Calculated properties

When orthorhombic Bi4O4TeSe [Cmmm, #65] is calculated with DFT-PBEsol, the transverse elastic wave velocity in the polycrystal is 1.969 km/s and the Debye temperature (elastic) is 245.1 K.
When monoclinic Ta5Nb3C2N2 [Pm, #6] is calculated with PET-OMat-S (machine-learned potential), the transverse elastic wave velocity in the polycrystal is 2.849 km/s and the Debye temperature (elastic) is 394.8 K.
We ran MACE-MPA-0 (machine-learned potential) on PdPt3Ge2Si2 [Pm] and found that its transverse elastic wave velocity in the polycrystal is 2.117 km/s and its Debye temperature (elastic) is 281.8 K.
We ran PET-MAD-S 1.6+D3(BJ) (machine-learned potential) on cubic CsRbSnCl6 [F-43m, #216] and found that its transverse elastic wave velocity in the polycrystal is 1.583 km/s and its Debye temperature (elastic) is 169.8 K.
When tetragonal V10B4PbSi [I422, #97] is calculated with PET-OMAD-S (machine-learned potential), the transverse elastic wave velocity in the polycrystal is 4.372 km/s and the Debye temperature (elastic) is 634.9 K.
When SiGe7 [P-43m] is calculated with GFN1-xTB (tight binding), the transverse elastic wave velocity in the polycrystal is 2.736 km/s and the Debye temperature (elastic) is 314.6 K.
We ran PET-MAD-S 1.6 (machine-learned potential) on monoclinic Cs3KSe6 [Cm, #8] and found that its transverse elastic wave velocity in the polycrystal is 1.248 km/s and its Debye temperature (elastic) is 123.7 K.
When monoclinic VMoCo2Ni2 [C2, #5] is calculated with PET-OMat-S (machine-learned potential), the transverse elastic wave velocity in the polycrystal is 3.016 km/s and the Debye temperature (elastic) is 442.9 K.
We ran CHGNet 0.3.0 (machine-learned potential) on orthorhombic VSn3O8 [Immm, #71] and found that its transverse elastic wave velocity in the polycrystal is 2.812 km/s and its Debye temperature (elastic) is 411.4 K.
We ran DFT (r2SCAN) on trigonal Si6Sn3Ge2C [P3, #143] and found that its transverse elastic wave velocity in the polycrystal is 3.591 km/s and its Debye temperature (elastic) is 424.8 K.
When rhombohedral Ag3NbTeS3 [R3m, #160] is calculated with DFT-PBEsol, the transverse elastic wave velocity in the polycrystal is 1.694 km/s and the Debye temperature (elastic) is 187.7 K.
When PdRuIrNiSi8 [P2/m] is calculated with PET-OMat-S (machine-learned potential), the transverse elastic wave velocity in the polycrystal is 2.279 km/s and the Debye temperature (elastic) is 310.8 K.